First-principles data

DFT-r2SCAN gives an O atom (bonded to 1 In, 1 Ga and 2 Zn; 3.57 Å from the defect) at an O vacancy (charge +2; the missing O was bonded to 1 In, 1 Ga and 2 Zn; nearest metals Zn at 1.6 Å, In at 2.3 Å, Zn at 2.3 Å, Ga at 2.7 Å and In at 3.4 Å) in amorphous InGaZnO4 generated with a cooling rate of 270 K/ps (remark: not checked against measurements; a learned potential made the glass; without the cell's charged background, about 0.2 eV higher per unit of positive charge; with the core hole its sign may differ) an initial-state O 1s core-level binding energy shift relative to the O average in the defect-free film of 0.38 eV and a defect-induced initial-state shift in the O 1s binding energy of the same atom of 0.02 eV.